{"compound": "β-Si3N4 (0001) surface with NH2 and NH densities of 6.0 and 6.0 nm⁻², respectively", "system": "reaction N-H* + Zr(NEtMe)4 → N-Zr(NEtMe)3* + HNEtMe (first ligand exchange), 1.50 nm² slab cell", "method": "r2SCAN+rVV10", "remark": "not checked against measurements; includes a rearrangement after desorption", "desorption energy of the gaseous product [eV]": -0.05}
{"compound": "α-cristobalite SiO2(101) with 4.9 single silanols per nm²", "system": "reaction Y-O-H* + Hf(NMe2)4 → Y-O-Hf(NMe2)3* + HNMe2 (next cycle's ligand exchange; following O-H* + YCp3 → O-Y(C5H5)2* + CpH and then O-Y(C5H5)2* + H2O → O-Y(C5H5)(OH)* + CpH and then O-Y(C5H5)(OH)* + H2O → O-Y(OH)2* + CpH; the grafted Y is bonded to three O and one OH of the surface), 1.63 nm² cell", "method": "ωB97M-V//r2SCAN+rVV10", "remark": "not checked against measurements; a surface group had already gained or lost an atom, unlike in the equation; includes a rearrangement after desorption; other bonds change too; the reference surface relaxed to a lower form; the starting fragment isn't quite the equation's", "desorption energy of the gaseous product [eV]": -0.50}
{"compound": "Cl/Si(001)-(2×1)", "system": "reaction Ge2H6(g) + Cl* → GeH3* + GeH3Cl(g) (exchange with a surface group; the two bonds swap partners) at a surface Ge atom next to Ge, 2.36 nm² slab cell", "method": "rev-vdW-DF2//r2SCAN+rVV10", "remark": "not checked against measurements; includes a rearrangement after desorption", "desorption energy of the gaseous product [eV]": -0.15}
{"compound": "H-terminated Ge(001)-(2×1) under −3.0% in-plane strain", "system": "reaction H* + H* → H2(g) (recombinative desorption; both atoms leave one Ge atom) with both atoms from the first of two neighbouring top atoms that aren't dimerised (GeH-H and GeH-H), 2.41 nm² slab cell", "method": "ωB97M-V//r2SCAN+rVV10", "remark": "not checked against measurements; includes a rearrangement after desorption", "desorption energy of the gaseous product [eV]": -0.14}
{"compound": "H-terminated Si(111) (one H per surface Si atom)", "system": "etch step (*Si)3Si• + ClF3(g) → (*Si)3SiF + ClF2(g) (the dangling bond taking F from ClF3), periodic slab with a lateral area of 1.15 nm²", "method": "HSE06-D3(BJ)//r2SCAN+rVV10 with a ωB97M-V cluster correction", "remark": "not checked against measurements; includes a rearrangement after desorption; other bonds change too", "desorption energy of the gas-phase product [eV]": -0.25}
{"compound": "AlN(10-10) surface with every top-layer Al capped by one NH2 and every top-layer N capped by one H", "system": "reaction N-H* + AlMe3 → N-AlMe2* + CH4 (first ligand exchange), 0.93 nm² slab cell", "method": "rev-vdW-DF2//r2SCAN+rVV10", "remark": "not checked against measurements; includes a rearrangement after desorption; other bonds change too", "desorption energy of the gaseous product [eV]": -0.11}
{"compound": "hydroxylated monoclinic HfO2(-111) surface with terminal and bridging OH densities of 2.3 and 2.3 nm⁻², respectively", "system": "reaction O-H* + WF6 → O-WF5* + HF (first ligand exchange), 1.31 nm² slab cell", "method": "HSE06-D3(BJ)//r2SCAN+rVV10", "remark": "not checked against measurements; includes a rearrangement after desorption; other bonds change too", "desorption energy of the gaseous product [eV]": -0.16}